According to PBEsol+D3(BJ), AgBGeO4 (I-4) (remark: doubtful: it includes the strain energy of another functional's geometry) has an energy of formation of -1.56 eV per atom.
At the RPA@r2SCAN level, TlAsS2 (R3m) shows an energy of formation of -0.27 eV per atom.
According to hybrid DFT (HSE06), Co6GaIn2Sc3 (C2/m) has an energy of formation of -0.04 eV per atom.
According to DFT (r2SCAN), Ag2Ni (I4/mmm) has an energy of formation of 0.23 eV per atom.
According to DFT-LDA, Hf3SSe5 (P3m1) (remark: doubtful: it includes the strain energy of another functional's geometry) has an energy of formation of -1.37 eV per atom.
According to PET-MAD-S 1.6 (machine-learned potential), Mg4LaAl3 (P4/mmm) has an energy of formation of -0.13 eV per atom.
According to DFT-LDA, Co3Ge2Zn (P6/mmm) has an energy of formation of -0.23 eV per atom.
According to DFT (r2SCAN), LiPt2Ru (P4/mmm) has an energy of formation of -0.21 eV per atom.
According to DFT (PBEsol), Cs3Li3Sb2 (R-3m) has an energy of formation of -0.49 eV per atom.
At the DFT (PBEsol) level, BiSbTe6Y2 (Pm) shows an energy of formation of -0.74 eV per atom.
According to hybrid DFT (HSE06), Al3IrNiPt (P4mm) (remark: doubtful: it includes the strain energy of another functional's geometry) has an energy of formation of -1.00 eV per atom.
At the DFT (r2SCAN) level, Cu3In2Ni (P-3m1) shows an energy of formation of 0.00 eV per atom.
At the hybrid DFT (HSE06) level, Hf2PtTa3 (R-3m) shows an energy of formation of -0.40 eV per atom.
According to DFT (PBEsol), BiGa3In3P5 (Cm) has an energy of formation of -0.17 eV per atom.
According to DFT (r2SCAN), HfN4Nb2Ta (Pmm2) has an energy of formation of -1.36 eV per atom.
According to PET-OMat-S (machine-learned potential), MgCd3Zn3Se7 (R3m) has an energy of formation of -0.73 eV per atom.
At the WC level, CrF6Sr (R-3m) shows an energy of formation of -3.30 eV per atom.
At the DFT (r2SCAN) level, AlAsO4 (I41md) shows an energy of formation of -2.21 eV per atom. Experiment gives AlAsO4 (P3121) a formation enthalpy of -1431.1 kJ/mol (298.15 K).
According to DFT (r2SCAN), NbCu2Zn3 (P4/mmm) has an energy of formation of -0.11 eV per atom.
At the PET-MAD-S 1.6 (machine-learned potential) level, Ru2Ge (Immm) shows an energy of formation of 0.07 eV per atom.
At the PET-OMAD-S (machine-learned potential) level, Ir2Ru (P-3m1) shows an energy of formation of 0.00 eV per atom.
According to DFT (PBEsol), Cd5S2Se3 (Imm2) has an energy of formation of -0.60 eV per atom.
At the AM05 level, W2MoAl (Ama2) shows an energy of formation of -0.13 eV per atom.
At the DFT-LDA level, BiCs2LaS4 (P2/m) shows an energy of formation of -1.43 eV per atom.